| Formula | System | Functional | Remark | Transition-state energy relative to the separately adsorbed reactants [eV] |
|---|---|---|---|---|
| MoF6 + SiCl3 → MoF5 + SiCl3F reaction with all species adsorbed on Si-terminated Mo3Si(110) | - | RPBE//rev-vdW-DF2 | the saddle is only one stage's, and another may be higher; DFT didn't follow the whole path | 1.74 |
| *Ta(NH)F2 + *H → *Ta(NH)F + *HF step over N-terminated ε-phase TaN(10-11) | - | rev-vdW-DF2 | this method missed its lab check; freeing the products takes more than this barrier; only an estimate, as no saddle converged; a reactant or product has no intact minimum | 2.89 |
| the reaction Ir(Me-amd)(CO)2* + H* → Ir(CO)2* + HMe-amd* on Ir(111) | HMe-amd: N,N'-dimethylacetamidine, Me-amd: N,N'-dimethylacetamidinate | RPBE//rev-vdW-DF2 | DFT didn't follow the whole path | 1.78 |
| conversion of adsorbed CH3C(CH2)CH2 and adsorbed oxygen into adsorbed CH3C(CH)CH2 and adsorbed OH on Mo(321) | - | optB88-vdW//rev-vdW-DF2 | the same calculation in rev-vdW-DF2 missed its lab check | 1.46 |